Calculated properties

Formula	Symmetry	Functional	Remark	Result
Ba2Zn2B6O13	P-1	DFT-r2SCAN	-	high-frequency dielectric constant 2.82; ionic dielectric constant 6.16; optical refractive index 1.68; n_max − n_min 0.095; normal-incidence reflectance below the band gap 0.064; electronic contribution to the polarizability 25.3 Å³ per formula unit
CsCl-type ScIr	-	r2SCAN + spin-orbit coupling	The undoped crystal's own electrons and holes change the coefficient by 10 μV/K or more up to 10²⁰ per cm³ at 300 K, up to 10²¹ at 600 K and up to 10²¹ at 900 K, and the second set's often at heavier doping and lower temperature too. Those values, of which some even have their sign reversed, hang on the overlap, and on giving electrons and holes the same relaxation time. HSE06 gives these bands no gap	thermopower S (undoped, T = 300 K) 10 μV K⁻¹; thermopower S (undoped, T = 600 K) 0 μV K⁻¹; thermopower S (undoped, T = 900 K) -13 μV K⁻¹